When a SrMg2PtIn(100) slab in I4mm (6.6 Å film) is calculated with r²SCAN+SOC, the density of states within about 0.2 eV of the Fermi level is 0.559 states/eV per atom.
We ran HSE06 hybrid DFT on the (100) surface of YZnRhGe2 in I-4m2 (4.0 Å film) and found that its density of states within about 0.2 eV of the Fermi level is 0.313 states/eV per atom.
When the (0001) surface of Au in Fm-3m (9.8 Å film) is calculated with DFT-LDA, the density of states within about 0.2 eV of the Fermi level is 0.307 states/eV per atom.
When Hf3N in R-3c is calculated with MVS, the density of states within about 0.2 eV of the Fermi level is 0.544 states/eV per atom.
We ran HSE12s on a SrLaGa2(010) slab in P2_1/m (8.7 Å film) and found that its density of states within about 0.2 eV of the Fermi level is 0.762 states/eV per atom.
When a (110) film of RhNiAl2 (about 12 Å thick, with Ga for the outermost Al) is calculated with r2SCAN meta-GGA, the density of states within about 0.2 eV of the Fermi level is 0.501 states/eV per atom.
We ran HSE12s on a NbPt6Ni2(100) slab in C2/m (16.5 Å film) and found that its density of states within about 0.2 eV of the Fermi level is 0.587 states/eV per atom.
When a Pd5Se(100) slab in C2/m (11.5 Å film) is calculated with OFR2, the density of states within about 0.2 eV of the Fermi level is 0.850 states/eV per atom.
When a La2RhSn4(010) slab in Amm2 (11.5 Å film) is calculated with r2SCAN meta-GGA (remark: doubtful: the cell's symmetry or starting geometry may have kept it from a lower structure), the density of states within about 0.2 eV of the Fermi level is 0.685 states/eV per atom.
We ran r2SCAN meta-GGA on an YAlSi2(10-11) slab in P-3m1 (16.9 Å film) and found that its density of states within about 0.2 eV of the Fermi level is 0.297 states/eV per atom.
We ran r2SCAN meta-GGA on the (0001) surface of Fe6Co in R-3m (5.7 Å film) and found that its density of states within about 0.2 eV of the Fermi level is 0.837 states/eV per atom, its spin polarisation near the Fermi level is -53.36 % and its largest spin moment on one atom is 3.069 μB.
When the (100) surface of Ni3GeSi2 in P21/m (11.4 Å film) is calculated with rev-vdW-DF2, the density of states within about 0.2 eV of the Fermi level is 0.364 states/eV per atom.
When an isolated sheet of FeTaTe3 in P2_1/m (2 layers) is calculated with DFT-LDA, the density of states within about 0.2 eV of the Fermi level is 0.454 states/eV per atom and the largest spin moment on one atom is 1.908 μB.
We ran DFT (PBEsol) on the (001) surface of Zr8Au in I4/mmm (8.4 Å film) and found that its density of states within about 0.2 eV of the Fermi level is 1.100 states/eV per atom.
We ran r²SCAN+D3(BJ) on an isolated sheet of Hf2Zr2S5Te3 in Pm (2 layers) and found that its density of states within about 0.2 eV of the Fermi level is 0.103 states/eV per atom.
We ran r²SCAN+SOC on AuAsTe4 in C2/m and found that its density of states within about 0.2 eV of the Fermi level is 0.477 states/eV per atom.
We ran HSE06 hybrid DFT on a thin film exposing the (100) face of Pt2AgZn2 (about 7 Å thick (on the ordered crystal's own axes)) and found that its density of states within about 0.2 eV of the Fermi level is 0.240 states/eV per atom.
When a Sr2Ca(110) slab in I4/mmm (14.5 Å film) is calculated with HSE06 hybrid DFT, the density of states within about 0.2 eV of the Fermi level is 1.096 states/eV per atom.
When the (110) surface of Ge2SnTe4 in C2/m (11.6 Å film) is calculated with r²SCAN+SOC, the density of states within about 0.2 eV of the Fermi level is 0.194 states/eV per atom.
We ran HSE06 hybrid DFT on a Sc5GeTe4(100) slab in I4/m (4.6 Å film) and found that its density of states within about 0.2 eV of the Fermi level is 0.385 states/eV per atom.
We ran optPBE-vdW on an iridium monosilicide(100) slab in P2_1/c (12.6 Å film) and found that its density of states within about 0.2 eV of the Fermi level is 0.416 states/eV per atom.
We ran r²SCAN+SOC on an Au5Ag2(001) slab in C2/c (11.2 Å film) and found that its density of states within about 0.2 eV of the Fermi level is 0.280 states/eV per atom.
When a Nb2Cu(101) slab in I4/mcm (13.3 Å film) is calculated with r2SCAN meta-GGA, the density of states within about 0.2 eV of the Fermi level is 1.067 states/eV per atom.
We ran HSE12 on a HfPd6Zn5(010) slab in Cmmm (6.0 Å film) and found that its density of states within about 0.2 eV of the Fermi level is 0.477 states/eV per atom.